Simulation summary

HSEsol predicts that a 2D sheet of As₂SSe₂ (R-3m) (3 layers) has an ionization potential of 5.51 eV.
HISS gives a neutral missing sulfur atom (site 2 of 2) in a sheet of ZrS₂Br₂ (30-atom cell) (remark: doubtful) an ionization potential of 7.16 eV.
DFT-r2SCAN gives the (11-20) facet of BaZrPd₂Sb₂ (P-3m1) (9.1 Å film) an ionization potential of 3.56 eV.
DFT-HSE06 gives the (0 1 0) facet of CdZn₂Te₃ (Imm2) (6.6 Å film) an ionization potential of 5.78 eV.
HSE06+D3 predicts that a 2D sheet of KSnFBr₂ (P2₁/m) (2 layers) has an ionization potential of 6.41 eV.
DFT-PBEsol gives the (100) surface of Hg2SnSiAs4 (I-4) (12.0 Å film) an ionization potential of 4.99 eV.
DFT-HSE06 predicts that the (110) surface of Al2PAs (I-42d) (3.9 Å film) has an ionization potential of 6.37 eV.
DFT-PBEsol gives the (0 0 1) facet of AlSiP₃ (Pnma) (12.1 Å film) an ionization potential of 5.11 eV.